DFT results

Compound  System  Method  Remark  WF [eV]
niobium diselenide  nanosheet, in-plane ε_xx = ε_yy = +0.75%  r2SCAN  -  5.73
VTaS₂Se₂  nanosheet, with the lattice vectors of TaNbS₂Se₂  PBEsol  -  5.13
ZrVSe₄  nanosheet  PBE  -  5.43
Nb₂CS₂  nanosheet, ε = +3% along the shortest lattice translation, zero transverse strain  r2SCAN  -  5.76
SnSeTe  nanosheet, with the lattice vectors of MoSeTe  PBEsol  doubtful  5.69
VS2  sheet, +1.2% biaxial strain in its plane  PBEsol  -  5.52
GeIn2S2Te2  sheet  PBE  doubtful  4.50
HfTeSe₂  nanosheet  PBEsol  doubtful  4.88
MoTiS₂Se₂  nanosheet  PBEsol+SOC  doubtful  5.43
ZrLaBr₂  nanosheet, in-plane ε_xx = ε_yy = +2.4%  PBE  doubtful  4.25
Sn₅CuO₆  nanosheet  PBEsol  doubtful  4.87
Nb5S8  sheet, +3.2% biaxial strain in its plane  RPBE  -  5.86
Ti₂S₂SeTe  nanosheet  PBE  doubtful  4.95
GeSb₂Se₄  nanosheet  LDA  doubtful  5.87
FeTe  sheet  HSEsol  doubtful: this k-mesh is coarse for a metal  5.06
ferrous chloride  nanosheet  MS2  -  5.56
TaO2  sheet  PBEsol  -  5.19
TiSnS4  sheet, -2.4% biaxial strain in its plane  WC  -  6.06
TaSe2  sheet  r2SCAN  -  5.53
ordered VS₁.₅Se₀.₅  nanosheet  PBEsol  doubtful  5.16
MoSnS4  sheet  HSE06  doubtful: this k-mesh is coarse for a metal  5.90
WMo3SeTe7  sheet  PBE  doubtful  3.73
ReTiS₄  nanosheet  PBEsol  -  5.87
HfTaTe4  sheet  vdW-DF2  -  4.65
SnZrSe₂Te₂  nanosheet, in-plane ε_xx = ε_yy = -1.5%  PBEsol  doubtful  5.26
CoCrS2Br2  sheet, +1% biaxial strain in its plane  PBE  -  5.78
InGaSeTe2  sheet  PBE  doubtful: the cell's symmetry or starting geometry may have kept it from a lower structure  5.02
ReSeTe  sheet  PBEsol  doubtful  3.50
Ta2CTe2  sheet  r2SCAN  -  4.33
Nb2SeTe3  sheet  r2SCAN  -  5.27
Cd2PCl  sheet, +1.6% uniaxial strain in its plane, at right angles to a shortest lattice vector  PBE  doubtful  4.58
MoTiPdSe₆  nanosheet, in-plane ε_xx = ε_yy = +2.4%  vdW-DF-cx  doubtful  5.54